[EAM (force field)] tetragonal FeNi3Pd2 (P4mm): Hill-averaged shear modulus GH = 50.48 GPa, E_VRH = 136.3 GPa, elastic stiffness c11 = 220.6 GPa, elastic stiffness c12 = 91.52 GPa, elastic stiffness c13 = 140.9 GPa, elastic stiffness c33 = 178.8 GPa